DFT results

With PET-MAD-S 1.6 (machine-learned potential), we obtain for tetragonal ordered Mg0.5Zn0.5O [P-4m2, #115] (under biaxial strain of -0.5% in the (001) plane) an energy difference ΔE with respect to the unstrained lattice of 0.176 meV per atom and a mean in-plane normal stress in the tension-positive convention of -0.494 GPa.
Calculations on trigonal Al3PAs2 [P3m1, #156] ((0001) in-plane biaxial strain of +1%, no out-of-plane cell relaxation) with DFT (PBEsol) yield an energy difference ΔE with respect to the unstrained lattice of 2.466 meV per atom and a mean in-plane normal stress in the tension-positive convention of 1.816 GPa.
Calculations on tetragonal PtHg2 [P4/mmm, #123] (ε = +3% along [110], all other strain components zero) with DFT (r2SCAN) (remark: doubtful) yield an energy difference ΔE with respect to the unstrained lattice of 5.710 meV per atom.
With DFT-LDA, we obtain for Zn3S2Te [P3m1] (-1% biaxial strain in the (0001) plane) an energy difference ΔE with respect to the unstrained lattice of 2.135 meV per atom and a mean in-plane normal stress in the tension-positive convention of -1.462 GPa.
With PET-OMat-S (machine-learned potential), we obtain for trigonal W2NbCrN4 [P3m1, #156] ((0001) in-plane biaxial strain of +2%, no out-of-plane cell relaxation) an energy difference ΔE with respect to the unstrained lattice of 17.40 meV per atom and a mean in-plane normal stress in the tension-positive convention of 13.20 GPa.
With PET-MAD-S 1.6 (machine-learned potential), we obtain for trigonal In6SbAs2P3 [P31m, #157] (under biaxial strain of +1% in the (0001) plane) an energy difference ΔE with respect to the unstrained lattice of 2.047 meV per atom and a mean in-plane normal stress in the tension-positive convention of 1.155 GPa.
Calculations on WMo3 [P2/m] (-1.5% biaxial strain in the (001) plane) with PET-MAD-S 1.6 (machine-learned potential) yield an energy difference ΔE with respect to the unstrained lattice of 7.998 meV per atom and a mean in-plane normal stress in the tension-positive convention of -5.435 GPa.
With GFN1-xTB (tight binding), we obtain for monoclinic GaAl2P3 [Cm, #8] (ε = +4.5% along [001], all other strain components zero) an energy difference ΔE with respect to the unstrained lattice of 18.21 meV per atom and a uniaxial normal stress (compression negative) of 5.664 GPa.
Calculations on rhombohedral AlIn2GaO6 [R3, #146] (under biaxial strain of -1.5% in the (0001) plane) with PBE+D3(BJ) yield an energy difference ΔE with respect to the unstrained lattice of 6.499 meV per atom and a mean in-plane normal stress in the tension-positive convention of -6.049 GPa.
With PET-OMAD-S (machine-learned potential), we obtain for GeSi3O8 [C2] (-1.2% biaxial strain in the (001) plane) an energy difference ΔE with respect to the unstrained lattice of 0.647 meV per atom and a mean in-plane normal stress in the tension-positive convention of -0.601 GPa.
With MACE-MPA-0 (machine-learned potential), we obtain for trigonal ordered Mg0.25Zn0.75O [P3m1, #156] (under biaxial strain of +1% in the (11-20) plane) an energy difference ΔE with respect to the unstrained lattice of 1.377 meV per atom and a mean in-plane normal stress in the tension-positive convention of 1.799 GPa.
Calculations on tetragonal ordered Sn0.25Si0.75 [P-4m2, #115] (sheared by +1.8% between the [100] and [001] axes) with PET-MAD-S 1.6 (machine-learned potential) yield an energy difference ΔE with respect to the unstrained lattice of 1.420 meV per atom and a shear stress of 1.006 GPa.
With PET-OMat-S (machine-learned potential), we obtain for orthorhombic RbAuSe [Cmcm, #63] ((100) in-plane biaxial strain of +2.4%, no out-of-plane cell relaxation) (remark: doubtful: it relaxed to a cell whose proportions differ from the given one's by over 8%) an energy difference ΔE with respect to the unstrained lattice of 3.045 meV per atom and a mean in-plane normal stress in the tension-positive convention of 0.497 GPa.
With PET-OMat-S (machine-learned potential), we obtain for a 2D sheet of SiP (silicon phosphide) (+1% in-plane biaxial strain) an energy difference ΔE with respect to the unstrained lattice of 1.951 meV per atom and a mean in-plane stress (σxx + σyy)/2 (negative in compression) of 1.008 N/m.
Calculations on orthorhombic ordered Sc0.625In0.375N [Pmm2, #25] (uniaxial strain ε = +1.6% along [010]) with DFT (PBE) yield an energy difference ΔE with respect to the unstrained lattice of 1.991 meV per atom and a uniaxial normal stress (compression negative) of 3.337 GPa.
With MACE-MPA-0 (machine-learned potential), we obtain for cubic Ba2HfRuO6 [Fm-3m, #225] (uniaxial strain ε = -0.75% along [001]) an energy difference ΔE with respect to the unstrained lattice of 0.591 meV per atom and a uniaxial normal stress (compression negative) of -1.805 GPa.
Calculations on orthorhombic ordered Zr0.25Ti0.75O2 [C222, #21] (uniaxial strain ε = -1% along [001]) with DFT (PBE) yield an energy difference ΔE with respect to the unstrained lattice of 0.572 meV per atom and a uniaxial normal stress (compression negative) of -1.425 GPa.
With MACE-MPA-0 (machine-learned potential), we obtain for MnFe3Ni4 [I4/mmm] (+0.5% uniaxial strain along [001]) an energy difference ΔE with respect to the unstrained lattice of 0.209 meV per atom and a uniaxial normal stress (compression negative) of 1.179 GPa.
Calculations on trigonal TiSiC2 [P3m1, #156] (uniaxial strain ε = -2.4% along [11-20]) with DFT (PBEsol) yield an energy difference ΔE with respect to the unstrained lattice of 6.550 meV per atom and a uniaxial normal stress (compression negative) of -7.289 GPa.
With SevenNet-0 (machine-learned potential), we obtain for rhombohedral Mg2SnGeO6 [R3, #146] (ε = +2% along [11-20], all other strain components zero) an energy difference ΔE with respect to the unstrained lattice of 3.754 meV per atom and a uniaxial normal stress (compression negative) of 5.462 GPa.
With PET-OMat-S (machine-learned potential), we obtain for trigonal Ta2V3CN4 [P3m1, #156] (under biaxial strain of +1.2% in the (10-10) plane) an energy difference ΔE with respect to the unstrained lattice of 6.680 meV per atom and a mean in-plane normal stress in the tension-positive convention of 8.818 GPa.
Calculations on TiWNi4 [C2/m] (+2% biaxial strain in the (010) plane, other dimensions held) with MACE-MPA-0 (machine-learned potential) yield an energy difference ΔE with respect to the unstrained lattice of 12.79 meV per atom and a mean in-plane normal stress in the tension-positive convention of 7.941 GPa.
Calculations on SiSSe [P3m1] (+2.25% shear strain between [1-100] and [0001]) with PBE+D3(BJ) yield an energy difference ΔE with respect to the unstrained lattice of 0.344 meV per atom and a shear stress of 0.246 GPa.
Calculations on a sheet of WSSe (+0.5% biaxial strain in its plane) with DFT (PBEsol) yield an energy difference ΔE with respect to the unstrained lattice of 0.688 meV per atom and a mean in-plane stress (σxx + σyy)/2 (negative in compression) of 0.818 N/m.
With MACE-MPA-0 (machine-learned potential), we obtain for a 2D sheet of SnCuO2 (+1.2% in-plane uniaxial strain perpendicular to the shortest lattice vector) an energy difference ΔE with respect to the unstrained lattice of 0.571 meV per atom and a 2D uniaxial stress σ (positive in tension) of 0.406 N/m.
Calculations on rock-salt SnP [Fm-3m] (-4.5% uniaxial strain along [001]) with MACE-MPA-0 (machine-learned potential) yield an energy difference ΔE with respect to the unstrained lattice of 28.65 meV per atom and a uniaxial normal stress (compression negative) of -10.34 GPa.
With SevenNet-0+D3(BJ) (machine-learned potential), we obtain for hexagonal barium titanium sulfide [P63/mmc, #194] (uniaxial strain ε = +1% along [1-100]) an energy difference ΔE with respect to the unstrained lattice of 0.424 meV per atom and a uniaxial normal stress (compression negative) of 0.606 GPa.
Calculations on cubic Cd2Ta2O7 (cadmium pyrotantalate) [Fd-3m, #227] (uniaxial strain ε = +2% along [110]) with DFT (PBEsol) yield an energy difference ΔE with respect to the unstrained lattice of 3.303 meV per atom and a uniaxial normal stress (compression negative) of 4.339 GPa.
Calculations on Cs2SnGeI6 [P4/m] (-1% uniaxial strain along [001]) with SevenNet-l3i5 (machine-learned potential) yield an energy difference ΔE with respect to the unstrained lattice of 0.436 meV per atom and a uniaxial normal stress (compression negative) of -0.327 GPa.
With CHGNet 0.3.0 (machine-learned potential), we obtain for tetragonal Ba3SnTi2O9 [P4/mmm, #123] (under biaxial strain of +0.5% in the (100) plane) an energy difference ΔE with respect to the unstrained lattice of 0.611 meV per atom and a mean in-plane normal stress in the tension-positive convention of 1.354 GPa.
Calculations on trigonal Pt2NiCu3 [P-3m1, #164] ((0001) in-plane biaxial strain of +2%, no out-of-plane cell relaxation) with EAM (force field) yield an energy difference ΔE with respect to the unstrained lattice of 10.63 meV per atom and a mean in-plane normal stress in the tension-positive convention of 6.490 GPa.
Calculations on orthorhombic MgZn2O3 [Imm2, #44] (uniaxial strain ε = -2% along [010]) with rigid-ion Morse (force field) yield an energy difference ΔE with respect to the unstrained lattice of 1.460 meV per atom and a uniaxial normal stress (compression negative) of -2.060 GPa.